DFT results

Ge impurity at the bcc-Mo Σ13(431)[-111] STGB, Γ = 1/1.01 atoms/nm² by GGA-PBEsol (remark: the same calculation in r2SCAN missed its lab check) -> min E_seg vs. substitutional solute in bulk Mo (E_seg < 0: segregation favored) -0.64 eV